First-principles data

Calculations on the 119Sn Mössbauer spectrum of Ga3Sn (Cmcm) with r2SCAN yield a δ(Sn) relative to CaSnO3 or SnO2 of 2.71 mm/s, a Sn quadrupole splitting of -0.16 mm/s, a tin electric field gradient (Vzz) of 1.87 ×10²¹ V/m² and a Sn quadrupolar asymmetry parameter ηQ of 0.39.

Calculations on the 119Sn Mössbauer spectrum of dicalcium stannide (P6_3/mmc, No. 194) with r2SCAN yield a δ(Sn) relative to CaSnO3 or SnO2 of 1.81 mm/s, a Sn quadrupole splitting of -0.31 mm/s, a tin electric field gradient (Vzz) of 3.79 ×10²¹ V/m² and a Sn quadrupolar asymmetry parameter ηQ of 0.00.

Calculations on the 119Sn Mössbauer spectrum of intermetallic V4Mo3Sn (P4/mmm, No. 123) with r2SCAN yield a δ(Sn) relative to CaSnO3 or SnO2 of 1.35 mm/s, a Sn quadrupole splitting of -0.15 mm/s, a tin electric field gradient (Vzz) of 1.86 ×10²¹ V/m² and a Sn quadrupolar asymmetry parameter ηQ of 0.00.

With r2SCAN, we obtain for the 119Sn Mössbauer spectrum of barium gold tin germanide BaAu2SnGe (P4/nmm, No. 129) a δ(Sn) relative to CaSnO3 or SnO2 of 1.99 mm/s, a Sn quadrupole splitting of -0.35 mm/s, a tin electric field gradient (Vzz) of 4.28 ×10²¹ V/m² and a Sn quadrupolar asymmetry parameter ηQ of 0.00.

With r2SCAN, we obtain for the 119Sn Mössbauer spectrum of Ba2Au3Sn (Pmm2) a δ(Sn) relative to CaSnO3 or SnO2 of 2.05 mm/s, a Sn quadrupole splitting of -1.25 mm/s, a tin electric field gradient (Vzz) of 14.7 ×10²¹ V/m² and a Sn quadrupolar asymmetry parameter ηQ of 0.34.

With r2SCAN, we obtain for the 119Sn Mössbauer spectrum of La2Ag3Sn2 (C2/m) a δ(Sn) relative to CaSnO3 or SnO2 of 1.94 mm/s, a Sn quadrupole splitting of 1.44 mm/s, a tin electric field gradient (Vzz) of -16.0 ×10²¹ V/m² and a Sn quadrupolar asymmetry parameter ηQ of 0.72.

Calculations on the 119Sn Mössbauer spectrum of intermetallic CaAu10Sn (Pmmm, No. 47) with r2SCAN yield a δ(Sn) relative to CaSnO3 or SnO2 of 3.30 mm/s, a Sn quadrupole splitting of -0.67 mm/s, a tin electric field gradient (Vzz) of 8.01 ×10²¹ V/m² and a Sn quadrupolar asymmetry parameter ηQ of 0.25.

Calculations on the 119Sn Mössbauer spectrum of intermetallic Ag12Ga3Sn (P4/mmm, No. 123) with r2SCAN yield a δ(Sn) relative to CaSnO3 or SnO2 of 2.11 mm/s and a Sn quadrupole splitting of -0.12 mm/s.